First-principles data

W₂NbZrN₄ [P6̄m2] | HSE06 | density of states within about 0.4 eV of the Fermi level 0.185 states/eV per atom
VTiSrO₅ [C2/c] | TASK | density of states within about 0.4 eV of the Fermi level 0.206 states/eV per atom | spin polarisation near the Fermi level 98.28 % | largest spin moment on one atom 0.950 μB
Pt₂La₃ [R3̄] | r²SCAN | density of states within about 0.4 eV of the Fermi level 0.910 states/eV per atom
LaB2C2 [P4/mbm] | SCAN | density of states within about 0.4 eV of the Fermi level 0.183 states/eV per atom